DFT (r2SCAN) predicts that Ti$_4$SiC$_2$ (Cmcm) has an energy of formation of -0.88 eV/atom.
HSEsol predicts that ZnBe2O3 (I-4m2) has an energy of formation of -2.40 eV/atom.
DFT (r2SCAN) predicts that ScHf$_8$Sn$_3$B$_{12}$ (P$\bar{3}$m1) has an energy of formation of -0.90 eV/atom.
hybrid DFT (HSE06) predicts that BaLa$_6$O$_4$(PO$_4$)$_4$ (P$\bar{1}$) has an energy of formation of -3.23 eV/atom.
DFT (r2SCAN) predicts that K$_4$TlVMo$_2$O$_{12}$ (P$\bar{1}$) has an energy of formation of -2.13 eV/atom.
DFT (r2SCAN) predicts that Sc$_2$Nb$_5$Ga$_3$Al$_{20}$ (Cmmm) has an energy of formation of -0.42 eV/atom.
r2SCAN0 predicts that PbSc7In7ZrF48 (P1) has an energy of formation of -3.62 eV/atom.
r2SCAN+rVV10 predicts that LiAgF$_4$ (I4/mcm) has an energy of formation of -1.90 eV/atom.
DFT (r2SCAN) gives K$_2$TaNbO$_6$ (Cm) an energy of formation of -2.85 eV/atom.
HSE06+D3 predicts that Cd4ZnTe5 (R3m) has an energy of formation of -0.47 eV/atom.
r2SCAN+rVV10 gives In$_2$Ga$_3$AlAs$_6$ (P1) an energy of formation of -0.43 eV/atom.
DFT (r2SCAN) gives Li$_5$CoN$_3$ (C2/m) an energy of formation of -0.42 eV/atom.
r2SCAN+U predicts that Tl2Cr3O12 (P21/c) has an energy of formation of -1.37 eV/atom.
PBE0 predicts that Tl11CuPa4F32 (Cm) has an energy of formation of -2.95 eV/atom.
DFT (r2SCAN) predicts that Nd$_2$ScSi$_2$ (P4/mbm) has an energy of formation of -0.78 eV/atom.
DFT (r2SCAN) predicts that HfZr3Pd2 (Fmm2) has an energy of formation of -0.47 eV/atom.
r2SCAN+rVV10 predicts that BeSnP$_2$ (P$\bar{4}$m2) has an energy of formation of -0.29 eV/atom.
DFT (r2SCAN) predicts that CoPdN (P4/mmm) has an energy of formation of 0.22 eV/atom.
r2SCANh predicts that In$_{12}$Ga$_{11}$Si$_2$P$_{23}$ (P3m1) has an energy of formation of -0.38 eV/atom.
r2SCAN+rVV10 gives Na$_3$Li(C$_2$O$_4$)$_2$ (P$\bar{1}$) an energy of formation of -1.68 eV/atom.
r2SCAN+rVV10 gives Ga$_3$Al$_2$O$_6$(AsO$_4$) (Pmn2$_1$) an energy of formation of -2.31 eV/atom.
r2SCAN+rVV10 predicts that AgPt$_2$IrSe$_6$ (P$\bar{3}$1m) has an energy of formation of -0.33 eV/atom.
r2SCAN+rVV10 gives In$_7$AlSb$_8$ (F$\bar{4}$3m) an energy of formation of -0.20 eV/atom.
DFT (r2SCAN) gives BaSi$_4$O$_9$ (Ama2) an energy of formation of -3.09 eV/atom.